Calculated properties

## Ni2Si (space group Pnma), interstitial H, most stable site, H taken from H2 gas
PBEsol on rescaled r2SCAN geometries results
remark: not checked against measurements
solution energy without ZPE correction: 0.75 eV
energy of solution corrected for zero-point vibrations using r2SCAN frequencies: 0.76 eV

## Al₃O₃N with an amorphous structure, one H2O molecule, energetically preferred site in one glass model, centered 1.88 Å from the nearest atom of the unperturbed network, closest approach H–O at 1.77 Å
PBE0-D3(BJ) on r2SCAN+rVV10 geometries results
remark: not checked against measurements; a learned potential made the glass; bonds of the glass change; for the intact gas, which may also react with the glass
ΔE_sol (free gas → dissolved state, negative if exothermic): -0.14 eV

## K atom dissolved interstitially in amorphous MgSiO₃, charge state +1, E_F at midgap, averaged over the lowest-energy site of each cell
DD-PBE0 on r2SCAN geometries results
remark: not checked against measurements; a learned potential made the glass; the glass settled further in some cells
solution energy relative to a free potassium atom: -3.46 eV

## La interstitial in amorphous SiOCN with an H content of 11%, charge state +2, E_F at midgap, averaged over the lowest-energy site of each cell
DFT (r2SCAN) results
remark: not checked against measurements; the glass is a bond-switching model; charge or spin leaves the guest in some cells
solution energy referenced to bulk La: -0.04 eV
solution energy relative to a free lanthanum atom: -3.97 eV

## W (space group Im-3m), Ag on W's site
DFT (r2SCAN) results
remark: not checked against measurements
solution energy of Ag relative to bulk Ag: 2.60 eV

## NiAl (space group Pm3̄m), O interstitial, most stable site with zero-point energy, O next to 2 Al and 4 Ni, O taken from O2 gas
DFT (r2SCAN) results
remark: not checked against measurements
heat of solution with zero-point correction: -0.52 eV

## MoN (space group Pnma), substitutional Ru on the N site, rich limits from the elemental reference phases or the onset of spontaneous vacancy formation, neglecting secondary compound phases
optB86b-vdW on r2SCAN geometries results
remark: not checked against measurements; the perfect host can distort, which makes this less sure
E_sol(Ru), Mo-rich, μ_Ru = E_bulk(Ru): 5.77 eV
E_sol(Ru), N-rich, μ_Ru = E_bulk(Ru): 6.84 eV

## Nb₄N₃ (space group I4/mmm), substitutional Co on the N site, energetically preferred inequivalent site, rich-limit μ set by the bulk elements or by vacancies forming spontaneously, secondary compounds excluded
optB86b-vdW on r2SCAN geometries results
remark: not checked against measurements
E_sol(Co), Nb-rich, μ_Co = E_bulk(Co): 2.44 eV
E_sol(Co), N-rich, μ_Co = E_bulk(Co): 5.12 eV

## RuAl (space group Pm3̄m), substitutional Pt on the Ru site
DFT (r2SCAN) results
remark: not checked against measurements
heat of solution of platinum (references: bulk Pt and bulk Ru): -1.49 eV

## amorphous SiBCN with 8% H (modelled as Si28B24N54C8H10), one H2O molecule, at one cell's lowest site, centred 1.89 Å from the nearest atom of the undisturbed glass, closest contact O to B 1.59 Å
rev-vdW-DF2 on r2SCAN+rVV10 geometries results
remark: not checked against measurements; the glass is a bond-switching model; for the intact gas, which may also react with the glass
ΔE_sol (free gas → dissolved state, negative if exothermic): -0.64 eV

## TiB2 (space group P6/mmm), Co on Ti's site
optB86b-vdW on r2SCAN geometries results
remark: not checked against measurements; may not be converged with the cell's size
heat of solution of cobalt (references: bulk Co and bulk Ti): 4.34 eV

## WN (space group Pm-3m), interstitial Li
PBEsol on r2SCAN geometries results
remark: not checked against measurements
solution energy of Li relative to bulk Li: -1.87 eV

## TiAlN₂ (space group I4₁/amd), F interstitial, most stable site, F takes a site of N and pushes that atom out, F next to 2 Al and 3 Ti and 1 N, host N displaced off the lattice sites, F taken from F2 gas
PBEsol on rescaled r2SCAN geometries results
remark: not checked against measurements
solution energy without ZPE correction: 1.89 eV
energy of solution corrected for zero-point vibrations using r2SCAN frequencies: 1.93 eV

## Ta₂C (space group P3̄m1), substitutional Ru on the Ta site
RPBE on r2SCAN geometries results
remark: not checked against measurements
heat of solution of ruthenium (references: bulk Ru and bulk Ta): 1.62 eV

## Al₃Sc (space group Pm3̄m), C interstitial, minimum-energy position, 4 Al and 2 Sc around C, diamond as the C reservoir
r2SCAN+rVV10 on rescaled r2SCAN geometries results
remark: not checked against measurements
solution energy without ZPE correction: 0.96 eV

## Na atom dissolved interstitially in amorphous W₂C, atom relaxed after insertion at the largest voids, unweighted mean over sites
DFT (r2SCAN) results
remark: not checked against measurements; a learned potential made the glass; the glass settled further at some sites
solution energy referenced to bulk Na: 2.39 eV

## organosilicate glass (SiCOH) with one methyl group to three Si (modelled as Si30C10O55H30), one CO molecule, at one cell's lowest site, centred 3.03 Å from the nearest atom of the undisturbed glass, closest contact C to H 2.91 Å
rev-vdW-DF2 on r2SCAN+rVV10 geometries results
remark: not checked against measurements; the glass is a bond-switching model
ΔE_sol (free gas → dissolved state, negative if exothermic): -0.22 eV

## Al₂SiO₅ with an amorphous structure, one triplet O2 molecule, energetically preferred site in one glass model, centered 2.72 Å from the nearest atom of the unperturbed network, closest approach O–Al at 2.67 Å
PBE0-D3(BJ) on r2SCAN+rVV10 geometries results
remark: not checked against measurements; a learned potential made the glass; the search can miss sites where the gas takes an electron or reacts
ΔE_sol (free gas → dissolved state, negative if exothermic): -0.17 eV

## Ir (space group Fm3̄m), Ru substitutional
optB86b-vdW on r2SCAN geometries results
remark: not checked against measurements
solution energy of Ru relative to bulk Ru: -0.18 eV

## organosilicate glass (SiCOH) in porous form (methyl:Si = 2:3, cell formula Si₂₇C₁₈O₄₅H₅₄), one HCl molecule, energetically preferred site in one glass model, centered 2.74 Å from the nearest atom of the unperturbed network, closest approach H–O at 1.79 Å
rev-vdW-DF2 on r2SCAN+rVV10 geometries results
remark: not checked against measurements; the glass is a bond-switching model
ΔE_sol (free gas → dissolved state, negative if exothermic): -0.44 eV

## OSG network (SiCOH) of composition Si₃₂C₁₆O₄₈H₃₂ whose bridging units are 25% CH₂, one H2 molecule, lowest-energy site in one cell, centered 2.84 Å from the nearest atom of the pristine glass, shortest H–H contact 2.79 Å
r2SCAN+rVV10 results
remark: not checked against measurements; the glass is a bond-switching model
ΔE_sol (free gas → dissolved state, negative if exothermic): -0.10 eV
zero-point energy correction to the solution energy: 0.05 eV

## Ti₂N (space group P4₂/mnm), substitutional Cu on the N site, rich limits from the elemental reference phases or the onset of spontaneous vacancy formation, neglecting secondary compound phases
PBEsol on r2SCAN geometries results
remark: not checked against measurements
E_sol(Cu), Ti-rich, μ_Cu = E_bulk(Cu): 2.99 eV
E_sol(Cu), N-rich, μ_Cu = E_bulk(Cu): 7.40 eV

## NiSi (space group Pnma), Cl at a vacancy trap on the Ni sublattice, Cl coordinated by 5 Ni and 1 Si, one Si displaced from its site onto the Ni sublattice, vacancy formation energy included, Cl referenced to Cl₂ gas and removed Ni to elemental Ni
RPBE on rescaled r2SCAN geometries results
remark: not checked against measurements
solution energy without ZPE correction: 4.73 eV
energy of solution corrected for zero-point vibrations using r2SCAN frequencies: 4.76 eV

## Mo atom dissolved interstitially in amorphous Ti₄₂Si₈N₅₀, atom relaxed after insertion at the largest voids, unweighted mean over sites
PBEsol on r2SCAN geometries results
remark: not checked against measurements; a learned potential made the glass
solution energy referenced to bulk Mo: 0.41 eV